Computed values

Task: estimate the rev-vdW-DF2 result for the reaction Mo(N(CH3)2)(NH2)* + H* → Mo(NH2)* + HN(CH3)2* on Mo/N-terminated β-Mo2N(001) (remark: this method puts whole depositions too far uphill).
Answer: reaction energy (each species adsorbed separately) 1.05 eV

Task: estimate the scalar-relativistic Hartree-Fock result for an isolated As⁰–Br⁰ atom pair (lowest-energy spin-unrestricted solution found) (remark: unlike r2SCAN's).
Answer: net number of unpaired spins (0.5 Å apart) 4